Calculated properties

Task: estimate the transition-state theory on r2SCAN+rVV10 result for the reaction Si-O + HCl → Si-Cl + H-O of one molecule with one Si-O bond in amorphous-phase Si4O5N2 (at one 1.62 Å bond picked as typical, with the attacked Si bonded to 3 O and 1 N, and the leaving O to 2 Si at an angle of 124° to the bond) (remark: not checked against measurements; a learned potential made the glass; may be several orders of magnitude too high; the attacked bond doesn't fully break; no tunnelling or back reaction).
Answer: log10 of the rate constant in s⁻¹ (once the molecule is beside the bond, 25 °C) -18.8 and log10 of the rate per bond in s⁻¹ (in equilibrium with the gas at 1 bar, 25 °C) -25.2

Q: What does rev-vdW-DF2 give for Al(CH3CH(CH2)CH3)(CH2CHCH2) adsorbed on Al-terminated Ni2Al3(10-11)?
A: The shortest bond from adsorbate Al to surface Al is 2.60 Å, the shortest bond from adsorbate C to surface Al is 2.04 Å, the longest Al-C bond length within the adsorbate is 2.28 Å and the longest C-C bond length within the adsorbate is 1.55 Å.

Q: What does r2SCAN+rVV10 give for layered hexagonal (held flat) AlN with Y on 16.7% of the cation sites, with the dopants filling whole columns along c (stress-free, Al40Y8N48 cell) (remark: not checked against measurements)?
A: The lattice constant a is 3.378 Å and the lattice constant c is 4.446 Å.

Task: estimate the rev-vdW-DF2//r2SCAN+rVV10 result for the removal of one surface atom as GeH4(g) on Ge(110) bearing one H per top Ge atom, following adsorption of 4.4 H per nm² (1.36 nm² cell) (remark: not checked against measurements; a rebuilt layer, which a real surface needn't reach; an upper bound).
Answer: removal energy (at the easiest site found, with any ligands taken from the surface) 0.57 eV

Q: What does r2SCAN+rVV10 give for Sc-substituted Pbca HfO2 (antipolar orthorhombic), Sc/(all cations) = 6.25%, compensating O vacancy site fraction = 1.56% (clamped to the polar phase's (111) plane at +2% biaxial strain, in its own lowest orientation, one quasi-random Hf30Sc2O63 cell)?
A: The mean Bader charge of Sc is 2.12 e, the mean Bader charge of Hf is 2.73 e and the mean Bader charge of O is -1.37 e.

Task: estimate the optB86b-vdW on r2SCAN geometries result for K replacing Si in NiSi (Pnma) (remark: not checked against measurements).
Answer: solution energy (against bulk K and bulk Si) 4.28 eV

Q: What does r2SCAN+rVV10 give for one Pd adatom on free-standing monolayer 1H-MoS2 with two S vacancies, one per face at the closest possible separation, under 4% biaxial tensile strain (remark: this method missed its lab check)?
A: The binding energy (at its deepest site, against the free atom, positive if bound) is 4.65 eV, the energy relative to the free atom (at the transition state for passing through) is -3.42 eV, the energy relative to bulk Pd (at its deepest site) is -0.21 eV, the energy relative to bulk Pd (at the transition state for passing through) is 1.02 eV, the energy relative to an adatom on the pristine sheet (at its deepest site) is -1.76 eV and the energy relative to an adatom on the pristine sheet (at the transition state for passing through) is -0.53 eV.

Task: estimate the ωB97X-D3(BJ) result for gaseous CrCp(CO)2(NO)⁻ (doublet, anion of: dicarbonyl(cyclopentadienyl)(nitrosyl)chromium).
Answer: Hirshfeld spin population on each carbonyl ligand 0.00 and Hirshfeld spin population on the nitrosyl ligand 1.18

Q: What does dielectric-dependent range-separated hybrid r2SCAN give for In adatom on free-standing monolayer GaSe?
A: The most stable charge with Fermi level in mid gap is 1 e, the highest stable charge is 1 e and the lowest stable charge is -1 e.

Task: estimate the HSE06 ΔSCF on r2SCAN+rVV10 geometries result for a surface O atom (bonded to Ga, and to Zr of the adsorbate; 0.4 Å below the adsorbate-free surface's top heavy atom) beside the adsorbed product of the step O-H* + O-Zr(NEtMe)3* → (O)2Zr(NEtMe)2* + HNEtMe (earlier: Zr(NEtMe)4 binds at O-H and loses NEtMe as HNEtMe) on amorphous InGaZnO4 with 6.9 OH groups/nm² (coverage 0.86 per nm²) (remark: its lab check passed, but had no case like this; one small patch, and a learned potential made the glass; the surface is metastable, as it has a lower form; the product may have lower forms).
Answer: core-level O 1s binding energy (from the vacuum level of the adsorbate-free surface, calibrated to one measured line) 534.52 eV and core-level O 1s binding-energy shift (relative to the substrate's own line) -0.01 eV

Q: What does a mean-field microkinetic model on optB88-vdW//rev-vdW-DF2 (worse than guessing on published processes) give for thermal ALD of copper on Cu(111) with [CuI]3 as the precursor and B2H6 as the co-reactant (doses: 10 Pa for 2 s then 100 Pa for 10 s, with 5 s purges) (remark: this model missed its lab check; growth may be false or begin too cold, as the functionals may put it too far downhill; self-limited growth, with solid B favoured; not yet steady)?
A: The net Cu growth per cycle (200 °C) is 1.1 atoms/nm².

Task: estimate the ωB97M-V//ωB97X-D3(BJ) result for gaseous SnH2(hmds) (name: (bis(trimethylsilyl)amido)dihydridotin) (remark: not checked against measurements).
Answer: adiabatic electron affinity 2.32 eV